Simulation summary

According to rev-vdW-DF2//r2SCAN+rVV10, the etch step (*O)SiF3 + H2O(g) → *OH + SiF3(OH)(g) (H2O breaking the last Si-O back bond; once the site has reacted with 2 HF) on OH-covered amorphous SiO2 (4.1 nm⁻²) (starting geometry around one Si atom: Si-F bonds of 1.56, 1.57 and 1.57 Å, Si-O bond of 1.60 Å, in a cell of 1.45 nm²) (remark: r2SCAN+rVV10 missed its lab check on barriers; one patch of a glass that a learned potential made; one site of one small amorphous model; the surface is metastable, as it has a lower form) has a barrier height measured from the adsorbed state of 1.05 eV, a TS energy relative to separated reactants of 0.57 eV and a reverse barrier from the adsorbed products of 0.94 eV.